DFT results

HSE06 gives tetragonal Mn2B (I4/mcm) (+2% biaxial strain in the (100) plane) an electronic DOS in a window of about ±0.2 eV centered on the Fermi energy of 0.502 states/eV per atom, an energy relative to the unstrained structure of 13.14 meV/atom and an average in-plane stress (tensile positive) of 12.27 GPa. AM05 gives LaCoAl5 (P4/mmm) an electronic DOS in a window of about ±0.2 eV centered on the Fermi energy of 0.278 states/eV per atom. LDA (VWN) predicts that orthorhombic Au2CuAl (Cmmm) has an electronic DOS in a window of about ±0.2 eV centered on the Fermi energy of 0.272 states/eV per atom and a mean Fermi velocity ⟨vF⟩ of 11.09 10⁵ m/s. PBEsol predicts that tetragonal RuPb2 (I4/mcm) (at 4.5 GPa) has an electronic DOS in a window of about ±0.2 eV centered on the Fermi energy of 0.834 states/eV per atom. mBEEF gives trigonal HfNbPtSe6 (P3m1) an electronic DOS in a window of about ±0.2 eV centered on the Fermi energy of 0.287 states/eV per atom. r2SCAN gives tetragonal CaY2SbN (P4/mmm) an electronic DOS in a window of about ±0.2 eV centered on the Fermi energy of 0.587 states/eV per atom, a ħω_p (directional average) of 4.568 eV, a Drude plasma frequency for light polarized in the basal plane of 4.514 eV, a c-axis Drude plasma frequency of 4.674 eV, a bulk resistivity × MFP, directional mean of 13.51 10⁻¹⁶ Ω m² and a basal-plane ρλ of 13.54 10⁻¹⁶ Ω m². r2SCAN predicts that orthorhombic BaSrSnGe (Amm2) has an electronic DOS in a window of about ±0.2 eV centered on the Fermi energy of 0.303 states/eV per atom, a mean Fermi velocity ⟨vF⟩ of 4.214 10⁵ m/s, a ħω_p (directional average) of 2.224 eV and a bulk resistivity × MFP, directional mean of 51.25 10⁻¹⁶ Ω m². r2SCAN gives VNi2Ag (P4/mmm) an electronic DOS in a window of about ±0.2 eV centered on the Fermi energy of 0.938 states/eV per atom.